Compound	System	Theory	Remark	Result
the reaction Si2H6* → 2 SiH3* on Mo(321) precovered with 5.4 Si per nm²	1.11 nm² cell	r²SCAN+rVV10//rev-vdW-DF2	the same calculation in rev-vdW-DF2 missed its lab check on clean surfaces' barriers; an adsorbed state may be short-lived; the barrier may be far too high, as the top wasn't joined to the reactant; no saddle, as the path falls straight to the products; further bonds break past the saddle	energy of the proposed path's top above the separately adsorbed products 1.92 eV
the reaction Al(CH3)3* → Al(CH3)2* + CH3* on Al-terminated γ-TiAl(110) precovered with 3.7 CH3CH(CH3)O per nm²	1.37 nm² cell	optB88-vdW//rev-vdW-DF2	the same calculation in rev-vdW-DF2 missed its lab check on clean surfaces' barriers; the layer rearranges into a higher form than its reference, and a lower one may exist; the search may have missed a lower arrangement of the layer; the barrier may be far too high, as the top wasn't joined to the reactant; no saddle, as the path falls straight to the products	energy of the proposed path's top above the separately adsorbed products 1.49 eV; energy of the proposed path's top relative to the gas-phase reactant 0.04 eV
the reaction Si3H8* → SiH3SiH2* + SiH3* on Si-terminated tetragonal MoSi2(112) precovered with 14.5 F per nm²	1.24 nm² cell	rev-vdW-DF2	this method missed its lab check on clean surfaces' barriers; the surface itself rearranges; the layer rearranges into a higher form than its reference, and a lower one may exist; an adsorbed state may be short-lived; the layer has a lower arrangement that the search missed; counts from the reactant's rearranged layer; may include a further rebuilding of the surface; no saddle, and the path may rise further	energy of the proposed path's top above the separately adsorbed products 1.84 eV
SiH3CH3* dissociation into SiH2CH3* and H* on Si-terminated Mo3Si(110) with 17.7 preadsorbed Mo atoms per nm²	1.35 nm² surface supercell	r²SCAN+rVV10//rev-vdW-DF2	the same calculation in rev-vdW-DF2 missed its lab check on clean surfaces' barriers; an adsorbed state may be short-lived; no saddle, as the path falls straight to the products; a reactant or product has no intact minimum; further bonds break past the saddle	energy of the proposed path's top above the separately adsorbed products 1.81 eV